{"formula": "Ba2N6BrCl", "sg": "#6", "xc": "PBEsol+D3", "remark": "doubtful: it includes the strain energy of another functional's geometry", "ΔE_mix vs. P21/m BaN3Cl and P21/m BaN3Br [meV/atom]": 4.022}